[rev-vdW-DF2 on r²SCAN+rVV10 geometries] Ta3N5 in the amorphous state, reaction Ta-N + H2O → Ta-OH + H-N of one molecule with one Ta-N bond, at one 1.93 Å bond selected for low transition-state and product energies, attacked Ta coordinated by 6 N, leaving N by 2 Ta, Ta–N–Ta angle 145° (remark: not checked against measurements; a learned potential made the glass; other bonds change too; the search is unsure in glasses with a metal): initial-state energy (molecule next to the bond) referenced to the free gas and the bare glass = -0.28 eV